Computed values

With PBEsol, we obtain for CoMn3Ni4 in #123 (remark: not the ground state) a density of states within about 0.2 eV of the Fermi energy of 1.339 states/eV per atom, an electron spin polarization in an energy window around EF of 10.98 %, a G_Hill of 120.3 GPa, a VRH Young's modulus of 304.7 GPa, a C11 of 403.4 GPa and a C12 of 45.51 GPa.
With vdW-DF, we obtain for HfMoS2Te2 in #156 a density of states within about 0.2 eV of the Fermi energy of 0.321 states/eV per atom.
Calculations on TiHf2NbC4 in #25 (on the lattice of TiTa2NbC4) with r²SCAN yield a density of states within about 0.2 eV of the Fermi energy of 0.208 states/eV per atom.
With vdW-DF2, we obtain for LaRuIrP2 in I-4m2 a density of states within about 0.2 eV of the Fermi energy of 0.478 states/eV per atom.
Calculations on MoSi2-type Ti2Pd in I4/mmm (-2.25% uniaxial strain along [100]) with PBEsol yield a density of states within about 0.2 eV of the Fermi energy of 0.664 states/eV per atom, a Fermi velocity averaged over the Fermi surface of 3.923 10⁵ m/s, a strain-induced change in total energy of 4.138 meV atom⁻¹ and a uniaxial stress (tension positive) of -3.486 GPa.
With PBEsol, we obtain for InZn2Sn in #225 a density of states within about 0.2 eV of the Fermi energy of 0.433 states/eV per atom, a Drude plasma energy ħω_p averaged over directions of 10.52 eV and a direction-averaged ρλ of 6.776 10⁻¹⁶ Ω m².
Calculations on Mo5Sn in #65 with HISS yield a density of states within about 0.2 eV of the Fermi energy of 0.735 states/eV per atom.
Calculations on MnRh2Al3 in #123 (+2% biaxial strain in the (110) plane) with TPSS yield a density of states within about 0.2 eV of the Fermi energy of 0.310 states/eV per atom, an electron spin polarization in an energy window around EF of -3.35 % and a maximum atom-resolved spin moment of 2.510 μB.